Computed values

- Si (elemental silicon) [Fd-3m], Si vacancy in the core of the 30° partial dislocation of Shockley type, Burgers vector 1/6⟨112⟩, line along ⟨110⟩, glide plane (111), core structure: glide set, with its core atoms paired along the line, one defect per 15.4 Å of line: r²SCAN (remark: this method missed its lab check) dislocation binding energy for a Fermi level 0.14 eV above the valence band maximum, positive if attractive 1.72 eV, dislocation binding energy for a Fermi level 0.73 eV above the valence band maximum, positive if attractive 1.52 eV